Computed values

According to AM05, Ta8Nb5 [P-1] has a density of states within about 0.4 eV of the Fermi level of 1.312 states/eV per atom.
According to HSE06, a W-for-Pt substitution in fluorite-type PtSn2 [Fm-3m] (1 of 8 replaced) has a density of states within about 0.4 eV of the Fermi level of 0.335 states/eV per atom.
According to r2SCAN, Co5IrNb2 [I4/mmm] has a density of states within about 0.4 eV of the Fermi level of 0.790 states/eV per atom and an energy of mixing from NbIr3 and NbCo3 in the Pm-3m structure of 12.95 meV/atom.
According to HSE06, a (10-10)-cut slab of Ge2Mn3SiZr3 (~11 Å thick, indexed on the ordered crystal's axes, outermost Ge replaced by Ga) has a net moment of 0.98 μB/atom.
At the PBEsol+U+SOC level, the (100) surface plane of perovskite GdO3Ti (5.6 Å thick film) (remark: doubtful) shows an electron affinity of 3.17 eV.
At the PBEsol level, an Al-for-Ni substitution (site 5 of 5) in Fe3Mn4Ni5 [Cm] (1 of 15 replaced) (remark: not the ground state; doubtful: the cells may be in different spin or electronic states, so their differences needn't come from the stated change) shows a substitution energy of -1.55 eV.
At the HSEsol level, ZrTiPd2 [P4/mmm] shows a density of states within about 0.2 eV of the Fermi level of 0.656 states/eV per atom and a mean Fermi velocity of 4.939 10⁵ m/s.
According to MACE-MPA-0 (machine-learned potential), a neutral Sc-on-In antisite defect in In2ScZr9 [P4/mmm] (24-atom supercell, elemental reference states) has a defect formation energy of 1.24 eV.
According to PBEsol, Sn substituting for Al (14-fold site) in FeAl2 [Fd-3m] (1 in 16) (remark: doubtful: the cells may be in different spin or electronic states, so their differences needn't come from the stated change) has a density of states within about 0.4 eV of the Fermi level of 0.644 states/eV per atom and a net spin moment of the cell of 0.055 μB.
According to LDA, a Pb-for-Ti substitution in Au4Ti [C2/m] (1 of 6 replaced) has a density of states within about 0.4 eV of the Fermi level of 0.532 states/eV per atom.
At the r2SCAN level, F6InMoZn [P312] shows a largest spin moment on one atom of 1.994 μB.
At the HSE06 level, the (10-10) surface plane of Ca2Ga6Y [P6/mmm] (12.7 Å thick film) shows a calculated band gap of 0.00 eV.
According to PBEsol+D3, a S-for-N substitution in C3N [Cmmm] (dopant: S, 25%) has a net spin moment of the cell of 0.931 μB and a largest spin moment on one atom of 0.206 μB.
According to PBEsol, a neutral Au vacancy in AuFe2Rh [P4/mmm] (32-atom host supercell) has a density of states within about 0.4 eV of the Fermi level of 0.909 states/eV per atom, a spin polarisation near the Fermi level of -33.75 %, a net spin moment of the cell of 52.94 μB and a largest spin moment on one atom of 2.941 μB.
At the SOGGA11 level, O4SnSr2 [P42/ncm] shows an energy of formation of -2.00 eV/atom.
At the vdW-DF-cx level, a neutral Ir vacancy (4-fold site) in ScIr6Si4 [P-6m2] (33-atom cell) shows a density of states within about 0.4 eV of the Fermi level of 0.349 states/eV per atom.
At the HSE06 level, the (010) surface plane of Hg2MgTe3 [Imm2] (6.9 Å thick film) shows a calculated band gap of 1.98 eV.
According to vdW-DF-cx, the (110) surface plane of BaLa3 [P4/mmm] (7.9 Å thick film) has a density of states within about 0.2 eV of the Fermi level of 1.721 states/eV per atom.
According to HSE06, MgCdHgZnS4 [I-4] has a volume of 23.4 Å³/atom.
At the SevenNet-0 (machine-learned potential) level, a Sr-for-Ba substitution in BaIn4Zn [P21/m] (1 of 4 replaced) shows a substitution energy of 0.26 eV.
According to HSE06+D3, a 2D sheet of S3Se3TiZr2 [Cm] (layer count 2) has a calculated smallest direct gap of 1.047 eV.
At the PBEsol level, the (001) surface of NiAu2 [C2/m] (20.1 Å film) shows a mean distance to the nearest neighbour of 2.557 Å, a distance between the film's outermost nuclei of 18.67 Å and a shortest distance between two atoms of 2.436 Å.
According to HSE06, a neutral Hf vacancy (next to 3 Hf, 1 Mo and 12 V) in Hf3MoV8 [Cm] (36-atom host supercell) has a density of states within about 0.4 eV of the Fermi level of 0.901 states/eV per atom.
At the HISS+SOC level, the (100) surface plane of PbSe2 [I4/mcm] (12.8 Å thick film) (remark: doubtful: it includes the strain energy of another functional's geometry) shows a surface energy of 0.34 J/m2.
At the MACE-MPA-0 (machine-learned potential) level, the (110) surface of FeZn [P4/mmm] (5.4 Å film) shows a surface energy of 1.49 J/m2.
According to PBEsol, the (11-20) surface of PdAu2 [R-3m] (5.7 Å film) has a density of states within about 0.2 eV of the Fermi level of 0.583 states/eV per atom.
At the PBEsol level, In2SbTi5 [I4/mmm] shows a density of states within about 0.4 eV of the Fermi level of 0.933 states/eV per atom.
At the HSE06@PBE level, the (10-11) surface plane of CaP2Zn2 [P-3m1] (12.3 Å thick film) shows a calculated band gap of 1.85 eV.
At the r2SCAN level, a neutral N vacancy (site 2 of 6) in W2MoAl3N6 [P3m1] (48-atom cell, from the pure elements) (remark: doubtful) shows a defect formation energy of 2.11 eV.
According to r2SCAN+rVV10, the (100) surface plane of AsMnO8Y2 [I-4m2] (3.5 Å thick film) (remark: doubtful: it includes the strain energy of another functional's geometry) has a surface energy of 0.86 J/m2.
According to r2SCAN, Pt substituting for Ir in CoIrSi4 [P4/mmm] (1 in 4) has a density of states within about 0.4 eV of the Fermi level of 0.270 states/eV per atom.
At the PBEsol level, a Bi-for-Ag substitution in Ag3Pt [Pm-3m] (1 of 24 replaced) shows a substitution energy of -0.37 eV.